cleavage of iodine from surface-bound SiBrI2, with SiBrI and I both staying adsorbed, on tetragonal WSi2(112) terminated by silicon by r2SCAN+rVV10//rev-vdW-DF2 (remark: not checked against measurements) => reaction energy (each species adsorbed separately) -0.62 eV
SiH2N(CH3)2(ads) → N(CH3)2(ads) + SiH2(ads) on CoSi2(111) with Si termination by rev-vdW-DF2 => N-Si distance in the transition state (breaking bond) 2.92 Å, magnitude of the transition state's imaginary frequency (rigid slab) 112 cm-1, net Bader charge on the adsorbate in the transition state -0.46 e, zero-point correction to the forward barrier -0.07 eV
rutile SnO2 (P42/mnm), iron incorporated on the tin sublattice, charge +1, spin 3/2, about D2h symmetry, nucleus: Fe with 6 O at 1.90 to 1.93 Å, part of the defect and with the most spin by r2SCAN on HSE06 geometries (remark: the ground state is unsure) => net spin on the atom (in its Voronoi cell) 2.719 electrons
dissociative electron ionisation of an isolated TeO2F2 molecule giving neutral TeOF2, O⁺ and 2 outgoing electrons by PBE0-D3(BJ)//ωB97X-D3(BJ) (remark: not checked against measurements) => thermochemical threshold energy at 0 K 15.58 eV
Si44O66 model of amorphous SiOₓ with x = 1.5, reaction Si-Si + H2O → Si-OH + H-Si of one molecule with one Si-Si bond, at one 2.42 Å bond picked for a low transition state and for a low product, with the attacked Si bonded to 2 O and 2 Si, and the leaving Si to 2 O and 2 Si at angles of 102°, 111° and 117° to the bond by PBE0-D3(BJ) on r2SCAN+rVV10 geometries (remark: the glass is a bond-switching model) => computed gap of the cell at Γ (before the molecule comes) 4.65 eV, computed gap of the cell at Γ (with the molecule beside it, before it reacts) 4.57 eV, computed gap of the cell at Γ (at the transition state) 4.01 eV, computed gap of the cell at Γ (in the product) 4.87 eV
the gas-phase dissociative ionization e⁻ + Ga(tBu) → Ga + tBu⁺ + 2 e⁻ by PBE0-D3(BJ)//ωB97X-D3(BJ) (remark: not checked against measurements) => thermochemical threshold energy at 0 K 8.78 eV
uncovered (110) face of tungsten, C atom (in C8H22MoN4; bonded to 2 H and N, and to W of the surface) of reacted Mo(NMe2)4 (split into C8H22MoN4 (on W) and 2 × H (on W)), coverage 0.88 per nm² by PBEsol ΔSCF on r2SCAN+rVV10 geometries (remark: not checked against measurements; other products may be lower) => core-level C 1s binding-energy shift (relative to C bonded to 3 H and N in gaseous Mo(NMe2)4, after adding the adsorbate-free surface's work function) -1.73 eV
bare amorphous InGaZnO4, C atom (bonded to 3 H and Al, and to In of the surface) of intact adsorbed AlMe3, coverage 0.86 per nm² by r2SCAN+rVV10 (remark: one small patch, and a learned potential made the glass; at best metastable, as a reacted form is lower) => shortest bond length C-H 1.09 Å, longest bond length C-H 1.10 Å, bond length C-Al 2.11 Å, bond length C-In (to the surface) 2.45 Å, height above the adsorbate-free surface's top heavy atom 1.0 Å
OH/4H-SiC(0001) (1 OH on every top-layer Si), N atom (in C8H25HfN4; bonded to 2 C and Hf; accepting an H bond from O; one of 2 alike) of reacted Hf(NMe2)4 (turned into C8H25HfN4 (with H from the slab, on O)), coverage 1.02 per nm² by r2SCAN on r2SCAN+rVV10 geometries (remark: an idealized termination; other products may be lower) => Bader charge of N (ground state) -1.27 e, Bader charge of N (with the core hole, counting its charge) -1.19 e, adsorbate's gain of Bader electrons with the core hole (which overstates the charge transfer) 0.14, range of the initial-state N 1s shifts over the like atoms (highest less lowest) 0.25 eV
CH3C(O)CHC(CH2)O adsorbed on Si-terminated MnP-type RhSi(011) (axes b < a < c) by r2SCAN+rVV10//rev-vdW-DF2 (remark: the same calculation in rev-vdW-DF2 missed its lab check) => formation energy (against CH4(g), H2O(g) and H2(g)) 4.24 eV
O vacancy with added F near the amorphous Al2O3/amorphous In3GaZn2O8 interface, 0.4 Å into the amorphous Al2O3 from interface 2 by r2SCAN (remark: one site in one model; a nearby site is lower; a lower state of another sort isn't counted; includes a wider rearrangement of the stack; a lower structure may be missing; not checked against measurements) => binding energy (positive if bound) relative to a free F atom (Fermi level at the VBM of amorphous In3GaZn2O8) 4.13 eV, binding energy (positive if bound) relative to a free F atom (Fermi level at mid-gap of amorphous In3GaZn2O8) 4.72 eV, binding energy (positive if bound) relative to a free F atom (Fermi level at the CBM of amorphous In3GaZn2O8) 5.31 eV
gaseous AlCl3, name: aluminium trichloride by binary-encounter-Bethe (BEB) theory on Hartree-Fock orbitals with an ωB97M-V threshold (remark: not checked against measurements) => electron-impact ionization rate coefficient (Maxwellian electrons, kT = 2 eV) 1.3e-16 m³/s, electron-impact ionization rate coefficient (Maxwellian electrons, kT = 3 eV) 1.5e-15 m³/s, electron-impact ionization rate coefficient (Maxwellian electrons, kT = 5 eV) 1.3e-14 m³/s, electron-impact ionization rate coefficient (Maxwellian electrons, kT = 10 eV) 7.5e-14 m³/s
fluorinated wurtzite ZnO(10-10), with 11.9 F per nm², surface F atom (bonded to Hf of the adsorbate; level with the adsorbate-free surface's top heavy atom) beside reacted HfCl4 (split into Cl3Hf (on F, O and Zn) and Cl (on Zn)), coverage 0.75 per nm² by PBEsol ΔSCF on r2SCAN+rVV10 geometries (remark: its lab check passed, but had no case like this; the surface is metastable, as it has a lower form; other products may be lower) => core-level F 1s binding energy (from the vacuum level of the adsorbate-free surface, calibrated to one measured line) 691.47 eV
gaseous tetrakis(dimethylamido)titanium (Ti(NMe2)4), N atom (bonded to 2 C and Ti; one of 4 alike), isolated molecule by PBEsol ΔSCF on r2SCAN+rVV10 geometries => core-level N 1s binding energy (from the vacuum level, calibrated to one measured line) 403.00 eV, core-level N 1s binding-energy shift (relative to N bonded to 3 H in gaseous NH3) -2.52 eV
unpassivated Cu(111) surface, reaction MoCl3* → MoCl2* + Cl* (further dissociation; following MoCl5 → MoCl4* + Cl* and then MoCl4* → MoCl3* + Cl*; the grafted Mo is bonded to four Cu of the surface), 0.88 nm² cell by r2SCAN+rVV10 => zero-point correction to the activation barrier 0.00 eV, zero-point correction to the reaction energy 0.00 eV
Ta3B2 (P4/mbm), (100) top surface, current in that plane and perpendicular to [001], single crystal with fully diffuse surfaces by r2SCAN + a Boltzmann size-effect model (remark: not checked against measurements; its bulk resistivity comes from a calculation that missed its lab check) => thin-film resistivity at 295 K (5 nm thick) 27.8 μΩ cm, thin-film resistivity at 295 K (10 nm thick) 20.1 μΩ cm, thin-film resistivity at 295 K (20 nm thick) 15.6 μΩ cm